Formula; Symmetry; Functional; Result; measured
CaWO4; I41/amd; DFT-r2SCAN; "electronic permittivity 3.10; ionic permittivity 4.74; refractive index 1.76; birefringence 0.069; reflectance below the gap 0.076; electronic polarisability 8.86 Å³ per formula unit"; "CaWO4 (I41/a): electronic permittivity = 3.5 (single crystal, along c); CaWO4 (scheelite, I41/a): refractive index = 1.92 (at 589 nm, mean index), size of the birefringence = 0.016 (single crystal, at 589 nm)"
SrAl2Se2S2; Cccm; r2SCAN and r2SCAN+rVV10; "electronic permittivity 4.61; ionic permittivity 3.66; refractive index 2.15; birefringence 0.172; reflectance below the gap 0.133; electronic polarisability 22.8 Å³ per formula unit"; -
CuNi2(PO4)2; P-1; r2SCAN+U and HSE06; "electronic permittivity 3.21; ionic permittivity 3.37; refractive index 1.79; birefringence 0.099; reflectance below the gap 0.080; electronic polarisability 14.4 Å³ per formula unit"; -
BaZn(SeO3)2; P21/c; DFT-r2SCAN; "electronic permittivity 3.14; ionic permittivity 5.76; refractive index 1.77; birefringence 0.058; reflectance below the gap 0.078; electronic polarisability 16.3 Å³ per formula unit"; -
h-MgO; -; DFT-HSE06; "electronic permittivity 2.75; refractive index 1.66; birefringence 0.008; reflectance below the gap 0.061; electronic polarisability 1.94 Å³ per formula unit"; MgO (Fm-3m): electronic permittivity = 3.01 (single crystal, two-oscillator Lorentz fit, IR reflectance dispersion analysis), refractive index = 1.74 (mean index)
K2FeCl5·H2O; Pnma; DFT-HSE06; "electronic permittivity 2.82; refractive index 1.68; birefringence 0.070; reflectance below the gap 0.064; electronic polarisability 21.2 Å³ per formula unit"; refractive index = 1.75 (erythrosiderite, at 589 nm)
Zn3TeS2; Cc; DFT-HSE06; "electronic permittivity 5.97; refractive index 2.44; birefringence 0.014; reflectance below the gap 0.176; electronic polarisability 19.9 Å³ per formula unit"; -
Ba2SrTeO6; R-3; DFT-r2SCAN; "electronic permittivity 3.63; ionic permittivity 12.9; refractive index 1.91; birefringence 0.013; reflectance below the gap 0.097; electronic polarisability 17.8 Å³ per formula unit"; -
Na2Ga2GeSe6; Fdd2; r2SCAN and r2SCAN+rVV10; "electronic permittivity 5.21; ionic permittivity 3.85; refractive index 2.28; birefringence 0.129; reflectance below the gap 0.153; electronic polarisability 40.9 Å³ per formula unit"; -
PO2F; P212121; DFT-HSE06; "electronic permittivity 2.27; refractive index 1.51; birefringence 0.073; reflectance below the gap 0.041; electronic polarisability 3.46 Å³ per formula unit"; -
UO2F2; R-3m; DFT-HSE06; "electronic permittivity 2.59; refractive index 1.61; birefringence 0.099; reflectance below the gap 0.055; electronic polarisability 6.35 Å³ per formula unit"; -
Ba2Cu3F12; P-1; PBEsol+U; "electronic permittivity 3.70; ionic permittivity 6.46; refractive index 1.92; birefringence 0.092; reflectance below the gap 0.100; electronic polarisability 25.3 Å³ per formula unit"; -
Ti-Ru-Ir-Al compound TiRuIrAl; F-43m; DFT-HSE06; "electronic permittivity 24.2; refractive index 4.92; birefringence 0.000; reflectance below the gap 0.439; electronic polarisability 11.8 Å³ per formula unit"; -
PbZrO3; Pba2; DFT-r2SCAN; "electronic permittivity 5.45; refractive index 2.33; birefringence 0.036; reflectance below the gap 0.160; electronic polarisability 10.5 Å³ per formula unit; highest polar longitudinal frequency 777 cm-1"; PbZrO3 (Pbam): electronic permittivity = 4.8, refractive index = 2.16 (at 589 nm, least principal value)
dysprosium beryllium chromium sulfide (Dy3BeCrS7); P63; r2SCAN and HSE06; "electronic permittivity 6.68; ionic permittivity 8.20; refractive index 2.59; birefringence 0.090; reflectance below the gap 0.195; electronic polarisability 37.1 Å³ per formula unit"; -
Bi3NF6; Pbcm; DFT-r2SCAN; "electronic permittivity 3.89; ionic permittivity 22.2; refractive index 1.97; birefringence 0.141; reflectance below the gap 0.107; electronic polarisability 18.0 Å³ per formula unit"; -